DFT results

r2SCAN, with faces that a learned potential relaxed and DFT didn't run on monoclinic AgCr3O8 [C2/m] finished: energy of formation of a 5 nm nanocrystal based on surface slabs optimised with an ML potential instead of DFT = -1.688 eV/atom